Compound, Symmetry, Theory, Volume [Å³/atom]
CaScAlSiO6, No. 14, DFT-r2SCAN, 11.7
Tl2HgGe2Cl6, P-1, r²SCAN+rVV10, 29.0
Ni2Pt3Ag, No. 123, DFT-r2SCAN, 14.2
Sc3CuAl3, No. 44, DFT-r2SCAN, 18.8
Cs2PuO4, I4/mmm, DFT-r2SCAN, 20.4
Y2Fe3Sn5, No. 12, DFT-r2SCAN, 21.1
Cs3Cu2NpCl9, C2/m, r²SCAN+rVV10, 27.4
CaAcAgTe3, P21/m, r²SCAN+rVV10, 32.5
Ca2Ni3GaAs4, No. 115, DFT-r2SCAN, 17.1
Ti2Cr3Mn, No. 166, DFT-r2SCAN, 13.1
Ta3VRu2, No. 65, DFT-r2SCAN, 15.6
Cs4PbF6, R-3c, DFT-r2SCAN, 24.9